Computed values

tetragonal Zr2PbAsTe2 (P-4m2) by vdW-DF-cx (remark: doubtful: it includes the strain energy of another functional's geometry) => enthalpy of formation -0.70 eV/atom
monoclinic K2ZnZrS4 (P2/m) by WC => enthalpy of formation -1.26 eV/atom
HfLiZn (P-6m2) by MS0 => enthalpy of formation -0.01 eV/atom
rhombohedral Pb3Hg2Se5 (R3m) by optB88-vdW => enthalpy of formation -0.28 eV/atom
hexagonal ordered W0.8Mo0.2C (P-6m2) by HSE (remark: doubtful: it includes the strain energy of another functional's geometry) => enthalpy of formation -0.21 eV/atom
TaRh2In (Fm-3m) by MACE-MPA-0 (machine-learned potential) => enthalpy of formation -0.41 eV/atom
trigonal HfZr3SSe7 (P3m1) by r²SCAN+rVV10 (remark: doubtful: it includes the strain energy of another functional's geometry) => enthalpy of formation -1.60 eV/atom
ZnTaPt2 (Pmm2) by MS2 (remark: doubtful: it includes the strain energy of another functional's geometry) => enthalpy of formation -0.52 eV/atom
BaSrAu2Ga2Sn4 (Amm2) by r²SCAN => enthalpy of formation -0.55 eV/atom
tetragonal Ta2Ru (I4/mcm) by r²SCAN => enthalpy of formation -0.12 eV/atom
tetragonal Ta4Nb3W (P4/mmm) by LDA (remark: doubtful: it includes the strain energy of another functional's geometry) => enthalpy of formation 0.00 eV/atom
monoclinic Zn4TeSeCl4 (C2/m) by r²SCAN+D3(BJ) => enthalpy of formation -0.91 eV/atom